An O atom (bonded to 2 Ga and 1 Zn; 3.68 Å from the defect) at interstitial H (charge -1; as a hydroxyl; nearest metals Ga at 2.5 Å, Zn at 2.6 Å, Zn at 2.8 Å, Zn at 2.8 Å and Ga at 3.1 Å) in amorphous Ga-Zn-O with Ga:Zn = 1:1 was studied in r2SCAN (remark: not checked against measurements; a learned potential made the glass; metals trap two of the electrons; includes a lasting rearrangement of the glass; without the cell's charged background, about 0.2 eV higher per unit of positive charge; with the core hole its sign may differ), where its O 1s BE shift (initial state only) vs. mean O BE of the defect-free film equals 0.32 eV and its initial-state O 1s core-level shift (CLS) from the same atom's binding energy in the pristine structure equals 0.08 eV.

An O atom (bonded to 2 In and 2 Zn; 3.37 Å from the defect) at an O vacancy with one H 2.0 Å away (charge -1; as H on metal; the missing O was bonded to 1 In, 1 Ga and 1 Zn; the metals nearest to the vacant site are Zn at 1.6 Å, Ga at 1.7 Å, In at 2.3 Å, Zn at 3.4 Å and In at 3.4 Å) in amorphous In-Ga-Zn oxide (In:Ga:Zn = 5:1:6) was studied in r2SCAN (remark: not checked against measurements; a learned potential made the glass; it may ionize in a larger cell; metals trap two of the electrons, and in HSE06 such forms are almost never as stable as charge +1; without the cell's charged background, about 0.2 eV higher per unit of positive charge; with the core hole its sign may differ), where its O 1s BE shift (initial state only) vs. mean O BE of the defect-free film equals 0.36 eV and its initial-state O 1s core-level shift (CLS) from the same atom's binding energy in the pristine structure equals -0.03 eV.

Within r2SCAN, an O atom (bonded to 3 Ga; 2.64 Å from the defect) at an O vacancy holding one H (charge +1; as H on metal; the missing O was bonded to 3 Ga; nearest metals Ga at 1.7 Å, Ga at 1.8 Å, Ga at 2.6 Å, Ga at 3.3 Å and Ga at 3.4 Å) in amorphous Ga-Zn oxide (Ga:Zn = 5:1) (remark: not checked against measurements; a learned potential made the glass; includes a lasting rearrangement of the glass; without the cell's charged background, about 0.2 eV higher per unit of positive charge; with the core hole its sign may differ) is found to have an O 1s BE shift (initial state only) vs. mean O BE of the defect-free film of 0.33 eV and an initial-state O 1s core-level shift (CLS) from the same atom's binding energy in the pristine structure of 0.32 eV.

Within r2SCAN, an O atom (bonded to 2 In and 2 Ga; 3.05 Å from the defect) at an O vacancy (charge 0; the missing O was bonded to 1 In, 2 Ga and 1 Zn; nearest metals In at 1.6 Å, Ga at 1.6 Å, Ga at 2.7 Å, Zn at 3.1 Å and Ga at 3.2 Å) in a-InGaZnO (In:Ga:Zn = 3:2:1) (remark: not checked against measurements; a learned potential made the glass; the structure isn't a minimum in HSE06; with the core hole its sign may differ) is found to have an O 1s BE shift (initial state only) vs. mean O BE of the defect-free film of 0.22 eV and an initial-state O 1s core-level shift (CLS) from the same atom's binding energy in the pristine structure of -0.22 eV.

Within r2SCAN, an O atom (bonded to 1 In and 2 Ga; 2.83 Å from the defect) at an O vacancy with one H 3.2 Å away (charge -1; as H on metal; the missing O was bonded to 3 Ga; the metals nearest to the vacant site are Ga at 1.6 Å, In at 1.8 Å, Ga at 2.1 Å, Ga at 3.1 Å and Ga at 3.4 Å) in amorphous In-Ga-O with In:Ga = 1:5 (remark: not checked against measurements; a learned potential made the glass; metals trap two of the electrons, and in HSE06 such forms are almost never as stable as charge +1; without the cell's charged background, about 0.2 eV higher per unit of positive charge; with the core hole its sign may differ) is found to have an O 1s BE shift (initial state only) vs. mean O BE of the defect-free film of -0.92 eV and an initial-state O 1s core-level shift (CLS) from the same atom's binding energy in the pristine structure of -0.85 eV.

An O atom (bonded to 3 Ga; to 2 Ga and 1 Zn without the defect; 1.49 Å from the defect) at an O vacancy (charge +2; the missing O was bonded to 3 Ga; nearest metals Ga at 1.7 Å, Ga at 1.9 Å, Ga at 2.5 Å, Ga at 3.3 Å and Zn at 3.3 Å) in amorphous Ga-Zn-O with Ga:Zn = 2:1 was studied in r2SCAN (remark: not checked against measurements; a learned potential made the glass; includes a lasting rearrangement of the glass; without the cell's charged background, about 0.2 eV higher per unit of positive charge; with the core hole its sign may differ), where its O 1s BE shift (initial state only) vs. mean O BE of the defect-free film equals 1.09 eV and its initial-state O 1s core-level shift (CLS) from the same atom's binding energy in the pristine structure equals 1.08 eV.

An O atom (bonded to 4 Zn; 3.12 Å from the defect) at an O vacancy holding one H (charge -1; as H on metal; the missing O was bonded to 4 Zn; nearest metals Zn at 1.7 Å, Zn at 1.8 Å, Zn at 2.3 Å, Zn at 3.2 Å and Zn at 3.4 Å) in amorphous In-Zn-O with In:Zn = 1:2 was studied in r2SCAN (remark: not checked against measurements; a learned potential made the glass; it may ionize in a larger cell; metals trap two of the electrons, and in HSE06 such forms are almost never as stable as charge +1; includes a lasting rearrangement of the glass; without the cell's charged background, about 0.2 eV higher per unit of positive charge; with the core hole its sign may differ), where its O 1s BE shift (initial state only) vs. mean O BE of the defect-free film equals -0.02 eV and its initial-state O 1s core-level shift (CLS) from the same atom's binding energy in the pristine structure equals 0.05 eV.

An O atom (bonded to 3 In and 1 Ga; 3.58 Å from the defect) at an O vacancy (charge +2; the missing O was bonded to 2 In and 2 Ga; nearest metals In at 1.8 Å, Ga at 2.1 Å, In at 2.2 Å, Ga at 2.6 Å and Ga at 3.4 Å) in amorphous In-Ga oxide (In:Ga = 2:1) was studied in r2SCAN (remark: not checked against measurements; a learned potential made the glass; includes a lasting rearrangement of the glass; without the cell's charged background, about 0.2 eV higher per unit of positive charge; with the core hole its sign may differ), where its O 1s BE shift (initial state only) vs. mean O BE of the defect-free film equals -0.33 eV and its initial-state O 1s core-level shift (CLS) from the same atom's binding energy in the pristine structure equals -0.48 eV.

An O atom (bonded to 2 In and 1 Ga; to 2 In and 2 Ga without the defect; 3.78 Å from the defect) at interstitial H (charge -1; as H on metal; nearest metals In at 1.8 Å, In at 3.0 Å, Ga at 3.1 Å, Ga at 3.2 Å and Ga at 3.2 Å) in amorphous In-Ga-Zn oxide (In:Ga:Zn = 1:4:1) was studied in r2SCAN (remark: not checked against measurements; a learned potential made the glass; usually not the lowest form at this charge; includes a lasting rearrangement of the glass; without the cell's charged background, about 0.2 eV higher per unit of positive charge; with the core hole its sign may differ), where its O 1s BE shift (initial state only) vs. mean O BE of the defect-free film equals -0.40 eV and its initial-state O 1s core-level shift (CLS) from the same atom's binding energy in the pristine structure equals -0.22 eV.

An O atom (bonded to 2 In and 1 Zn; 3.30 Å from the defect) at an O vacancy (charge 0; the missing O was bonded to 3 In and 1 Zn; nearest metals In at 1.6 Å, In at 2.1 Å, In at 2.4 Å, Zn at 2.7 Å and In at 3.7 Å) in amorphous In-Zn-O with In:Zn = 2:1 was studied in r2SCAN (remark: not checked against measurements; a learned potential made the glass; it may ionize in a larger cell; with the core hole its sign may differ), where its O 1s BE shift (initial state only) vs. mean O BE of the defect-free film equals -0.21 eV and its initial-state O 1s core-level shift (CLS) from the same atom's binding energy in the pristine structure equals -0.23 eV.